Computed values

We ran r2SCAN+rVV10 on RbCl3 in No. 123 and found that its net magnetic moment is 0.0 μB/atom.

We ran DFT (r2SCAN) on LiBaSb in No. 194 and found that its net magnetic moment is 0.0 μB/atom.

We ran DFT-PBE on ScNiBeN in No. 129 and found that its net magnetic moment is 0.0 μB/atom.

When chalcopyrite TlCuSe2 is calculated with DFT-PBE, the net magnetic moment is 0.0 μB/atom.

We ran r2SCAN+rVV10 on TaNbO5 in No. 9 and found that its net magnetic moment is 0.0 μB/atom.

We ran DFT-PBE on LuPt in Pm-3m and found that its net magnetic moment is 0.0 μB/atom.

When ScHfGe2 in No. 38 is calculated with DFT (r2SCAN), the net magnetic moment is 0.0 μB/atom.

We ran DFT (r2SCAN) on LiAlSiS4 in No. 82 and found that its net magnetic moment is 0.0 μB/atom.

We ran DFT (r2SCAN) on hexagonal MnNiGa in No. 194 and found that its net magnetic moment is 1.3 μB/atom.

When CoRuF8 in No. 12 is calculated with DFT (r2SCAN), the net magnetic moment is 0.5 μB/atom.

When CsBa2Tl in No. 225 is calculated with DFT (r2SCAN), the net magnetic moment is 0.0 μB/atom.

When Mg3BN3 in No. 194 is calculated with r2SCANh, the net magnetic moment is 0.0 μB/atom.

We ran r2SCAN+rVV10 on CsSnAs in No. 186 and found that its net magnetic moment is 0.0 μB/atom.

When Ra4Sr2Bi2O11 in No. 139 is calculated with DFT (r2SCAN), the net magnetic moment is 0.0 μB/atom.

When NaUN2 in No. 194 is calculated with DFT (r2SCAN), the net magnetic moment is 0.0 μB/atom.

We ran DFT (r2SCAN) on Ir2CuSn4P in No. 121 and found that its net magnetic moment is 0.0 μB/atom.